{"compound": "HfZrO₄", "space_group": "No. 7", "system": "H–Ta defect pair (Hᵢ–Ta_{Hf}), polar o-phase, Hf/Zr on alternating (001) planes, q = -1, defect point group C1", "method": "HSE06 at r2SCAN's lattice", "length of the defect's H-Ta bond [Å]": 1.818}
{"compound": "o-HfO₂", "space_group": "No. 29", "system": "H–Ta defect pair (Hᵢ–Ta_{Hf}), C1 geometry, q = -3", "method": "RPBE at r2SCAN's lattice", "length of the defect's H-Ta bond [Å]": 1.787}